Simulation summary

amorphous InGaO_x (In/Ga = 1/5), Ga atom (bonded to 5 O; 2.49 Å from the defect) at an O vacancy with two H 4.2 and 7.2 Å away (charge +2; as one H on metal and a hydroxyl; the missing O was bonded to 3 Ga; the metals nearest to the vacant site are Ga at 1.9 Å, Ga at 2.2 Å, Ga at 2.3 Å, Ga at 3.0 Å and Ga at 3.0 Å); r²SCAN (remark: not checked against measurements; a learned potential made the glass; without the cell's charged background, about 0.2 eV higher per unit of positive charge; with the core hole its sign may differ); initial-state ΔBE(Ga 1s) vs. the Ga mean in the defect-free film 0.14 eV; Ga 1s binding energy shift in the initial-state approximation, relative to the same atom without the defect 0.51 eV
CH3OH on Cp-precovered Mo(321) (2.4 Cp/nm²), A = 1.67 nm²; rev-vdW-DF2 (remark: this method missed its lab check on clean surfaces; the layer has a lower arrangement that the search missed); chemisorption or physisorption energy (negative if bound) -0.63 eV
m-hafnium dioxide, defect pair of a Mg dopant on a Hf site and a Ta dopant on a Hf site, lowest-energy structure taken separately for each charge; HSE06 (remark: the pair may not be bound; not checked against measurements); relaxation volume ΔV_rel of the -3 charge state, Fermi energy at the valence band edge 3.8 Å³; V_rel (q = -3, E_F = CBM) 3.6 Å³
polar orthorhombic (Pca21) Hf0.5Zr0.5O2 with Ba on 3.12% of the cation sites and compensating vacancies on 1.56% of the O sites, (001) film at +1% biaxial strain, one quasi-random Zr16Hf15BaO63 cell, uniform polarization reversal with oxygen crossing the cation planes, through Pbcm; r2SCAN+rVV10; volume per cation site (TS) 33.41 Å³; calculated E_g (at the transition state) 3.82 eV
GaN (gallium(III) nitride), defect pair of an In dopant on a Ga site and H at an interstitial site, net magnetization 1 μB (q = 0), 0 μB (q = -1), metastable geometry for q = 0; DD-r2SCAN (remark: one charge is never the lowest (negative U); the pair isn't bound at some charges); (1-/0) CTL above the VBM 2.14 eV; (1-/0) CTL below the CBM 1.55 eV
C (carbon) in Fd-3m, defect pair of substitutional Be and substitutional Sn, lowest-energy structure taken separately for each charge; HSE06; CTL (+1/0) referenced to the valence band edge, cell volume changed hydrostatically by -1.5% 0.467 eV; CTL (+1/0) referenced to the valence band edge, cell volume changed hydrostatically by +1.5% 0.430 eV; defect level (+1/0) above E_v with -2% biaxial strain in the (001) plane, in the energetically preferred orientation 0.418 eV; defect level (+1/0) above E_v with +2% biaxial strain in the (001) plane, in the energetically preferred orientation 0.206 eV; ε(+1/0) − E_VBM for the lowest-energy orientation under [110] uniaxial stress at -1% strain 0.413 eV; ε(+1/0) − E_VBM for the lowest-energy orientation under [110] uniaxial stress at +1% strain 0.411 eV
amorphous oxide with a metal composition of In:Ga:Zn = 2:3:1, O atom (of those within 4 Å) whose 1s level changes most at an O vacancy (charge +2); LAK with a full core hole on r2SCAN geometries (remark: such values missed their lab check; a learned potential made the glass; some sites include a lasting rearrangement of the glass); first-moment (centroid) shift ΔE of the O K-edge absorption versus the same atom in the defect-free host, mean for the 7 sites coordinated to 1 In and 2 Ga -0.08 eV; average defect-induced shift in the spectral centroid of the O K edge, same atom with and without the defect, for the 4 absorbing sites bonded to 1 In, 2 Ga and 1 Zn -0.25 eV
H-capped 4H-SiC(0001) with 6.1 H per nm² swapped for Cl (one H on every top Si before exchange), reaction H(surface) + 1/2 Cl2(g) → Cl(surface) + 1/2 H2(g), cell area 0.98 nm²; HSE06//r2SCAN+rVV10 (remark: r2SCAN+rVV10 missed its lab check on metals; on the hexagonally stacked one of this polytype's two terraces); ΔE_r averaged over coverage from 0 to this value -1.57 eV
H2O + Si(OH)3(CF3) → CHF3 + Si(OH)4 (in water), 1 mol dm⁻³ in pure water, undissociated forms, no explicit solvent; PBE0-D3(BJ)/SMD//B3LYP-D4 (remark: checked against only a few measurements); change in Gibbs energy on reaction at 25 °C -134.2 kJ/mol
zinc-blende ZnS in F-43m, Ti on Zn's site, in its lowest form at each charge; HSE06 (remark: not checked against measurements); variation in defect formation energy with Fermi level at the top of the valence band, charge state +2, isotropic volume change of -1.5% 95 meV; variation in defect formation energy with Fermi level at the top of the valence band, charge state +2, isotropic volume change of +1.5% -94 meV; strain-induced change in formation energy of the defect in charge state +2 with the Fermi level at the valence band maximum, most favourable orientation, (001) biaxial strain of -2% 207 meV; strain-induced change in formation energy of the defect in charge state +2 with the Fermi level at the valence band maximum, most favourable orientation, (001) biaxial strain of +2% 76 meV; change in defect formation energy at -1% strain under uniaxial stress along [110] for charge state +2, most favorable orientation, Fermi level at the VBM 108 meV; change in defect formation energy at +1% strain under uniaxial stress along [110] for charge state +2, most favorable orientation, Fermi level at the VBM 23 meV
clean Si(111) 2×2, adatom/rest-atom reconstructed, O atom (bonded to H and C, and to Si of the surface) of intact adsorbed MeOH, 0.65 nm⁻² coverage; r2SCAN ΔSCF on r2SCAN+rVV10 geometries (remark: not checked against measurements; the real surface's full reconstruction is left out); initial-state part of the O 1s shift (relative to O bonded to H and C in gaseous MeOH) 3.83 eV
CoSi2(111) without adsorbates, its outer trilayer consisting of one Co plane between two Si planes, C atom (bonded to 3 H and O; one of 4 alike) of intact adsorbed Ti(OMe)4, 0.91 nm⁻² coverage; PBEsol ΔSCF on r2SCAN+rVV10 geometries (remark: its lab check passed, but had no case like this); C 1s core-level binding energy relative to E_F (calibrated against one experimental peak) 286.49 eV
MgO (magnesia), defect pair of an Al dopant on a Mg site and a Mg monovacancy, charge -1, atom: O with 5 Mg at 1.98 to 2.05 Å, 2.2 Å from the defect; HSE06 ΔSCF on r2SCAN geometries (remark: such values missed their lab check); O 1s XPS chemical shift relative to the defect-free host -1.13 eV
Al(N(CH3)2)2(CH3O) adsorbed on Al-terminated D023-ZrAl3(110); RPBE//rev-vdW-DF2 (remark: the same calculation in rev-vdW-DF2 missed its lab check); chemisorption or physisorption energy (negative if bound) -1.77 eV; formation energy w.r.t. Al(s) + CH4(g) + NH3(g) + H2O(g) + H2(g) 3.20 eV
α-cristobalite SiO2(101) surface with 4.9 single silanol groups per nm², C atom (in a molecule with no bond to the surface; bonded to O and Co; one of 6 alike) of intact adsorbed dicobalt hexacarbonyl tert-butylacetylene, 0.61 nm⁻² coverage; HSE06 ΔSCF on r2SCAN+rVV10 geometries (remark: not checked against measurements; less sure, as electrons probably drifted into a level that the hole pulls down); core-level C 1s binding-energy shift (relative to C bonded to O and Co in gaseous CCTBA, a mean over 6 such atoms) -0.36 eV
diffusion of the pair of substitutional Si and a vacancy on Ni sites along the Σ9 (221)[1-10] symmetric tilt grain boundary in CsCl-type NiAl; r²SCAN (remark: not checked against measurements; a path might leave an antisite behind; a lower path may exist); migration energy barrier in the [1-10] direction 2.39 eV; migration energy barrier in the [11-4] direction 2.84 eV
SiO2 on the Si3N4 substrate, Si atom (bonded to 4 N at 1.66 to 1.84 Å; 2.9 Å from the defect's centre; 4.5 Å into the amorphous Si3N4 from the other interface) at a Si dangling bond (backed by three N) with Sb in place of the Si (charge 0; 6.6 Å into the amorphous Si3N4 from the interface) in a stack; r2SCAN ΔSCF on HSE06 geometries (remark: atoms' shifts narrowly missed their lab check; one small model of the interface; the frozen core made Si's shifts 12% too large in test molecules); Si 2p chemical shift relative to the same atom in the absence of the defect -0.22 eV
second intermediate in the aqueous cleavage of the Ti-N bond of Ti(NH2)3-NHTi(NH2)3 (a cluster model of a nitrogen-rich nitride of Ti) by HO2⁻ (keeping its O-O bond), 3 further explicit waters, etchant at 1 mol/L, a path on which the metal first binds the new group; at this point: with the bond whole and a new group other than water on the metal; B3LYP-D4/C-PCM; titanium–nitrogen separation along the bond to the leaving group 2.161 Å
Hf0.5Zr0.5O2:C in the monoclinic P21/c phase, C on 3.12% of the anion sublattice, compensating V_O on 3.12% of sites, unstressed, disorder represented by a single Hf16Zr16C2O60 quasirandom cell; r²SCAN (remark: not checked against measurements); energy relative to the polar orthorhombic Pca2_1 phase -50.0 meV per formula unit
bare w-ZnO(10-10), ordered monolayer of the carboxylic acid C13H10O2 (R-COOH → RCOO* + H*, R = biphenyl-4-yl, H* on a surface anion), grafting density 2.39 molecules/nm², 2 per simulation cell; rev-vdW-DF2 (remark: not checked against measurements); per-molecule reaction energy ΔE_r (from the uncoated surface and gaseous reactant, ΔE_r < 0 favorable) -2.90 eV; monolayer formation energy per unit area from the uncoated surface and the gas (negative if favourable) -6.9 eV/nm²
zinc-blende SiGe in F-43m, Zn on Si's site, an ordered alloy, net spin 1 μB at charge -1 and 0 μB at charge -2; HISS (remark: this method missed its lab check); (2-/1-) CTL above the VBM 0.52 eV; (2-/1-) CTL below the CBM 0.83 eV
Pb-substituted Si3Ge (P-4m2, 6.25% of Ge atoms replaced, dopant density 7.5×10²⁰ cm⁻³), ordered-alloy model without spin-orbit coupling, periodic arrangement of neutral dopant atoms, undoped bulk r2SCAN cell dimensions; LAK on r2SCAN geometries (remark: not checked against measurements); host-core-aligned shift of the valence band maximum (VBM) with doping 0.056 eV; valence-band-edge spectral weight after doping 97 %; Pb character of the VBM 4.2 %; ΔE_C on doping (host-core aligned) -0.054 eV; spectral weight P_Km(k) of the conduction band edge state 96 %; lead character of the conduction band edge 5.3 %
InF3(01-12), ligand transfer F* + HCOOH → HCOO* + HF, which hands HCOO to a top In atom (originally bonded to 6 F), 1.17 nm² cell; HSE06-D3(BJ)//r2SCAN+rVV10 (remark: not checked against measurements); adsorption energy E_ads prior to reaction, with negative values for exothermic adsorption -1.13 eV; energy of the adsorbed products relative to the separated reactants, before desorption -0.27 eV; ΔE (separated reactants → separated products, most stable surface structure found) -0.67 eV
intermediate of the gas-phase ligand exchange Ir(hfac)(CO)2 + AlCl3 → IrCl(CO)2 + Al(hfac)Cl2, singlet, with both the old and the new bonds; hfac: hexafluoroacetylacetonate; r2SCAN-D4//ωB97X-D3(BJ) (remark: not checked against measurements); H(298 K) − ΣH(free reactants, 298 K) -91.1 kJ/mol